DFT results

TiIn<sub>2</sub>F<sub>6</sub> (space group No. 12) was studied in DFT-HSE06, where its computed largest gap near E<sub>F</sub> equals 2.216 eV and its computed E<sub>LUMO</sub> − E<sub>HOMO</sub> equals 2.216 eV.